Formula & Symmetry & Theory & Result \\
\hline
NaSr3RuO6 & R-3c & DFT-r2SCAN & density 5.20 g/cm³; energy above competing phases -86 meV/atom; cohesive energy 5.14 eV/atom \\
K$_2$TiTe$_3$O$_{12}$ & R$\bar{3}$m, No. 166 & DFT-r2SCAN & density 4.51 g/cm³; cohesive energy 4.31 eV/atom \\
ScMoO4 & Pbcn & r²SCAN+U & density 4.92 g/cm³; energy above competing phases 37 meV/atom \\
CuNi(CN)$_4$ & Cmcm, No. 63 & r²SCAN+rVV10 & density 2.60 g/cm³; energy above competing phases 406 meV/atom; cohesive energy 5.52 eV/atom \\
Sr$_3$Zn$_4$Sn$_4$ & Immm, No. 71 & r²SCAN+rVV10 & density 5.80 g/cm³; energy above competing phases 20 meV/atom; cohesive energy 2.92 eV/atom; states at Fermi level 0.27 per eV per atom \\
CsCuZrSe3 & Cmcm & DFT-r2SCAN & density 5.36 g/cm³; energy above competing phases -76 meV/atom; cohesive energy 4.32 eV/atom \\
Fe$_{15}$NiP$_{64}$ & C2, No. 5 & DFT-r2SCAN & density 4.22 g/cm³; energy above competing phases 39 meV/atom; cohesive energy 3.95 eV/atom \\
Ca$_2$Ge & Pnma, No. 62 & r²SCAN+rVV10 & density 3.08 g/cm³; energy above competing phases -75 meV/atom; cohesive energy 3.56 eV/atom \\
V$_2$Rh$_5$Ge & P4/mmm, No. 123 & DFT-r2SCAN & density 10.55 g/cm³; energy above competing phases 59 meV/atom; cohesive energy 5.48 eV/atom; states at Fermi level 0.59 per eV per atom \\
Ge$_3$Se$_2$S & C2/m, No. 12 & DFT-r2SCAN & density 5.28 g/cm³; energy above competing phases 128 meV/atom; cohesive energy 3.41 eV/atom \\
Na2SiOS2 & Cmc21 & DFT-r2SCAN & density 2.11 g/cm³; energy above competing phases 26 meV/atom; cohesive energy 4.28 eV/atom \\
BaBi$_2$O$_6$ & P$\bar{3}$1m, No. 162 & DFT-r2SCAN & density 6.88 g/cm³; energy above competing phases -10 meV/atom; cohesive energy 4.12 eV/atom \\